Computed values

DFT (r2SCAN) gives an O atom (bonded to 2 Ga and 1 Zn; 3.03 Å from the defect) at an O vacancy holding one H (charge -1; as H on metal; the missing O was bonded to 1 In, 1 Ga and 1 Zn; nearest metals In at 1.6 Å, Ga at 1.7 Å, Zn at 2.5 Å, Zn at 2.7 Å and Ga at 3.7 Å) in a-InGaZnO₄ (remark: such values missed their lab check; a learned potential made the glass; metals trap two of the electrons, and in HSE06 such forms are almost never as stable as charge +1) a nuclear quadrupole coupling constant C_Q of ¹⁷O of 4.71 MHz and an EFG tensor asymmetry of 0.47.